First-principles data

Pd2Te (I4/mmm), (001) surface, 8.2 Å thick film by PBEsol -> work function 4.41 eV
SrAuP (I41md), (100) surface, 8.5 Å film by SG4 -> work function 3.04 eV
GeS, N_S defect in a sheet, 3.7% N-doped by PBEsol (remark: doubtful: a missing or small moment may come from starting with too little spin, or none) -> work function 5.92 eV
ScPtAgZn (F-43m), (110) surface, 6.8 Å film by HSE06 -> work function 4.04 eV